## TbSbTe in No. 129, Hᵢ
r2SCAN+rVV10 results
remark: 4f moments left out
net cell magnetic moment change ΔM for one added H atom: 0.00 μB

## CoTaAs in No. 62, Hᵢ
DFT (r2SCAN) results
net cell magnetic moment change ΔM for one added H atom: -0.14 μB

## YTbAs₂ in No. 123, Hᵢ
r2SCAN+rVV10 results
remark: 4f moments left out
net cell magnetic moment change ΔM for one added H atom: 0.00 μB

## NbTi₄N₅ in No. 87, Hᵢ
DFT (r2SCAN) results
net cell magnetic moment change ΔM for one added H atom: 0.00 μB

## Mo3N2 in R-3m, interstitial H
DFT (r2SCAN) results
net cell magnetic moment change ΔM for one added H atom: 0.00 μB

## W3Mo3Ge2Si10 in Cmmm, interstitial H
DFT (r2SCAN) results
net cell magnetic moment change ΔM for one added H atom: 0.00 μB

## Mn12In4B3 in Im-3m, interstitial H
DFT (r2SCAN) results
net cell magnetic moment change ΔM for one added H atom: -1.19 μB
drop in the cell's total magnetization with one H atom added: 1.19 μB

## MoNb₂Sb in No. 131, Hᵢ
DFT (r2SCAN) results
net cell magnetic moment change ΔM for one added H atom: 0.00 μB

## Ni₃Fe₂ in No. 12, Hᵢ
DFT (r2SCAN) results
net cell magnetic moment change ΔM for one added H atom: -0.25 μB
drop in the cell's total magnetization with one H atom added: 0.25 μB

## Zn₃Pt₄Ge₄ in No. 166, Hᵢ
DFT (r2SCAN) results
net cell magnetic moment change ΔM for one added H atom: 0.00 μB

## Ni2GaSi3 in P-4m2, interstitial H
DFT (r2SCAN) results
net cell magnetic moment change ΔM for one added H atom: 0.00 μB

## Y2PdZn16 in R3m, interstitial H
DFT (r2SCAN) results
net cell magnetic moment change ΔM for one added H atom: 0.00 μB

## Sc6Cu23 in Fm-3m, interstitial H
DFT (r2SCAN) results
net cell magnetic moment change ΔM for one added H atom: 0.00 μB

## Mn₅GeB₂ in No. 140, Hᵢ
DFT (r2SCAN) results
net cell magnetic moment change ΔM for one added H atom: 0.09 μB
drop in the cell's total magnetization with one H atom added: -0.09 μB

## MgSc₃Sb₃Te in No. 123, Hᵢ
DFT (r2SCAN) results
net cell magnetic moment change ΔM for one added H atom: 0.00 μB

## Bi₂Sn₂Ca in No. 166, Hᵢ
DFT (r2SCAN) results
net cell magnetic moment change ΔM for one added H atom: 0.00 μB

## Be₉Cu₂Pt in No. 115, Hᵢ
DFT (r2SCAN) results
net cell magnetic moment change ΔM for one added H atom: 0.00 μB

## AlBe₃N₃ in No. 194, Hᵢ
DFT (r2SCAN) results
net cell magnetic moment change ΔM for one added H atom: 1 μB

## orthorhombic platinum silicide in No. 62, Hᵢ
revTPSS results
net cell magnetic moment change ΔM for one added H atom: 0.00 μB

## Ga₁₉Ca₅Si in No. 79, Hᵢ
DFT (r2SCAN) results
net cell magnetic moment change ΔM for one added H atom: 0.00 μB

## In₆Au₄K in No. 187, Hᵢ
DFT (r2SCAN) results
net cell magnetic moment change ΔM for one added H atom: 0.00 μB

## Al₂CuCo in No. 225, Hᵢ
DFT (r2SCAN) results
net cell magnetic moment change ΔM for one added H atom: 0.47 μB

## Ge₃N₄ (germanium nitride) in No. 220, Hᵢ
DFT (r2SCAN) results
net cell magnetic moment change ΔM for one added H atom: 0.00 μB

## Cu₂Pd₂Er₅ in No. 139, Hᵢ
DFT (r2SCAN) results
remark: 4f moments left out
net cell magnetic moment change ΔM for one added H atom: 0.00 μB

## MgSiN₂ (magnesium silicon nitride) in No. 166, Hᵢ
DFT (r2SCAN) results
net cell magnetic moment change ΔM for one added H atom: 1 μB

## Os₃CoAs₈ in No. 12, Hᵢ
DFT (r2SCAN) results
net cell magnetic moment change ΔM for one added H atom: -1 μB

## Pd₄Na₃Ge₄ in No. 217, Hᵢ
DFT (r2SCAN) results
net cell magnetic moment change ΔM for one added H atom: 0.00 μB

## FeNi2Pd3 in Cmmm, interstitial H
DFT (r2SCAN) results
net cell magnetic moment change ΔM for one added H atom: -0.36 μB
drop in the cell's total magnetization with one H atom added: 0.36 μB

## Cu₂₂MgCa₆ in No. 160, Hᵢ
DFT (r2SCAN) results
net cell magnetic moment change ΔM for one added H atom: 0.00 μB

## PdBa in No. 63, Hᵢ
DFT (r2SCAN) results
net cell magnetic moment change ΔM for one added H atom: 0.00 μB

## Mg5InSb4 in P2/m, interstitial H
DFT (r2SCAN) results
net cell magnetic moment change ΔM for one added H atom: 0.00 μB

## ZrHfCN in No. 123, Hᵢ
DFT (r2SCAN) results
net cell magnetic moment change ΔM for one added H atom: 0.00 μB